Simulation summary

the aqueous cleavage of the Si-Si bond of Si(OH)3-SiH2F (a cluster model of silicon) by HF2⁻ (3 further explicit waters, etchant at 1 mol/L, associative path) was studied in ωB97M-V/SMD//B3LYP-D4 (remark: this method missed its lab check), where its product-complex free energy at 25 °C, referenced to the free reactants equals -121.8 kJ mol⁻¹.
OH⁻-induced Ge–Ge cleavage of Ge(GeH3)(OH)2-GeH3 in water (cluster model for Ge) (without additional explicit water molecules, etchant 1 mol L⁻¹, associative route) was studied in ωB97M-V/SMD//B3LYP-D4 (remark: this method missed its lab check; with so few waters the separated reactants lie too high, so the etchant seems too reactive), where its product-complex free energy at 25 °C, referenced to the free reactants equals -30.3 kJ mol⁻¹.
Within r2SCAN-D4/SMD//B3LYP-D4, the Si(OSiH3)3-NHSiH3 + H2PO4⁻ reaction in water (Si–N cleavage, silicon oxynitride cluster model) (associative pathway, 3 additional explicit waters, etchant concentration 1 mol/L) (remark: this method missed its lab check) is found to have a product-complex free energy at 25 °C, referenced to the free reactants of -12.7 kJ mol⁻¹.
NH3-assisted hydrolysis of the Si–N bond in the silicon nitride cluster model Si(OH)3-NHSi(OH)3 in aqueous solution (associative pathway, 3 additional explicit waters, etchant concentration 1 mol/L) was studied in ωB97M-V/C-PCM//B3LYP-D4 (remark: this method missed its lab check), where its product-complex free energy at 25 °C, referenced to the free reactants equals -13.4 kJ mol⁻¹.
NH4⁺-assisted Si–Ge cleavage by aqueous HF2⁻ in the SiH2(OH)-GeH3 model of SiGe (3 more waters included explicitly, 1 mol dm⁻³ etchant with its components already associated, proceeds associatively) was studied in PBE0-D3(BJ)/SMD//B3LYP-D4 (remark: this method missed its lab check), where its product-complex free energy at 25 °C, referenced to the free reactants equals -72.5 kJ mol⁻¹.
the wet-etch step in which aqueous HF2⁻ breaks the Si-O bond of the SiO2 cluster model Si(OSiH3)F2-OSiH3 (cluster-continuum, 1 added explicit waters, etchant at 1 M, addition–elimination via an adduct) was studied in ωB97M-V/SMD//B3LYP-D4 (remark: this method missed its lab check; with so few waters the separated reactants lie too high, so the etchant seems too reactive), where its product-complex free energy at 25 °C, referenced to the free reactants equals -13.9 kJ mol⁻¹.
Within LC-ωPBE-D3(BJ)/SMD//B3LYP-D4, aqueous H2O2 oxidation, with HCl participating, of the Ge–Si bond in a cluster mimicking SiGe (GeH(SiH3)(OH)-SiH3) (stepwise oxidation by 1 molar preassociated etchant with 3 added explicit waters) (remark: this method missed its lab check) is found to have a product-complex free energy at 25 °C, referenced to the free reactants of -441.2 kJ mol⁻¹.
the aqueous-phase hydrolysis of the Ga-As linkage by H3O⁺ in the Ga(OH)2(H2O)-AsH2 cluster representing GaAs (explicit solvation by 4 extra waters, 1 molar etchant, hydrolytic mechanism) was studied in r2SCAN-D4/SMD//B3LYP-D4 (remark: this method missed its lab check; includes the metal's uptake of water; the metal may hold too few waters), where its product-complex free energy at 25 °C, referenced to the free reactants equals -8.9 kJ mol⁻¹.